We ran r2SCAN+rVV10 on triclinic BiIn2Mg2 (space group P-1, no. 2) and found that its imaginary part of the interband dielectric function at 3 eV is 10 and its imaginary part of the interband dielectric function at 5 eV is 2.2.